| Formula | Symmetry | Case | Theory | Ionization potential [eV] |
|---|---|---|---|---|
| ordered In₁.₅Al₀.₅Cl₃ | Cmc2₁ | (110) surface plane | r2SCAN+rVV10 | 5.87 |
| In₂GeTe | I4̄2d | (110) surface plane | r2SCAN+rVV10 | 4.81 |
| ZnInON | Pca2₁ | (010) surface plane | r2SCAN+rVV10 | 5.76 |
| Ca2HfO4 | C2/m | (11-1) surface | r²SCAN | 4.84 |
| ordered Sn₀.₇₅Si₀.₂₅O₂ | Immm | (001) surface plane | r²SCAN | 7.53 |
| Ga₄SnSb₂S | I4̄2m | (102) surface plane | r2SCAN+rVV10 | 4.90 |
| Ba4P2O | Cmce | (010) surface | r²SCAN | 2.79 |
| Sb₃S₄Cl | C2/m | (100) surface plane | r²SCAN | 6.51 |